Simulation summary

At the RPBE level, corundum V2O3 shows a net spin moment of 0.4 μB/atom.
In the lab, In0.5Ga0.5As (alloy, F-43m) shows a band gap of 0.75 eV. According to PBE0, CuAu-type In0.5Ga0.5As has a calculated energy band gap of 1.5 eV.
According to DFT (PBEsol), Nb3CrSe6 (niobium chromium selenide) (space group P6_322, #182) has a density of states N(E) averaged over approximately E_F ± 0.4 eV of 0.306 states/eV per atom, a spin polarisation in the vicinity of the Fermi level of 61.24 % and a largest single-site spin moment (m_max) of 2.793 μB.
At the PET-OMAD-S (machine-learned potential) level, HfZrCN (space group R3m, #160) (-1.5% biaxial strain in the (0001) plane) shows an energy relative to the unstrained structure of 7.858 meV atom⁻¹ and a mean in-plane stress σ_∥ (positive = tensile) of -7.075 GPa.
According to WC, Ca2LaCP (space group P4mm, #99) (+1.5% biaxial strain in the (001) plane, other dimensions held) has a calculated energy band gap of 0.0 eV.
According to DFT (PBE), TaNbVN3 (tantalum niobium vanadium nitride) (space group P-6, #174) (-4.5% biaxial strain in the (0001) plane) has a strain along the (0001) plane normal of 2.520 %.
According to AM05, the Pd-In-Sn compound PdInSn2 (space group P-3m1, #164) (+2.4% biaxial strain in the (10-10) plane) has a calculated energy band gap of 0.0 eV.
At the r2SCAN meta-GGA level, TiVO4 (titanium vanadium oxide) (space group P2_1/c, #14) (+0.5% biaxial strain in the (001) plane) shows a net spin moment of 0.2 μB/atom.